First-principles data

Formula  Space group  System  Theory  Remark  Result
Mo2P3  C2/m  -  hybrid DFT (HSE06)  -  theoretical energy gap 0.00 eV
Ni4Rh5  I4/mmm  -  DFT (r2SCAN)  doubtful  heat of formation 0.03 eV per atom
Al8Cu2IrRu  C222  gallium substituting for aluminum (next to 11 Al, 2 Cu, 1 Ir and 1 Ru), 1 in 24  hybrid DFT (HSE06)  -  energy of substitution 0.27 eV
Ni4Sn2Sr  -  (101) slab, about 8 Å thick, with Cu for the outermost Ni  hybrid DFT (HSE06)  -  density of states within about 0.2 eV of the Fermi energy 0.406 states/eV per atom
MgCdHg3Te5  Cm  P substituting for Te (next to 3 Cd and 1 Hg), 1 in 15  hybrid DFT (HSE06)  -  theoretical largest energy gap near the Fermi level 0.560 eV; theoretical HOMO-LUMO gap 0.000 eV
Cd4HgS2Se3  R3m  -  BLYP  doubtful: the gap is so narrow that the bands may be inverted  electron band mass 0.04 m_0
Ti5Sb3  -  (101) film, about 7 Å thick  DFT (PBEsol)  -  a 10.39 Å; b lattice parameter 11.70 Å; average nearest-neighbor distance ⟨dNN⟩ 2.726 Å; separation of the outermost nuclei along the surface normal 5.647 Å
TaCo2Te3  P21/m  -  hybrid DFT (HSE06)  -  theoretical energy gap 0.00 eV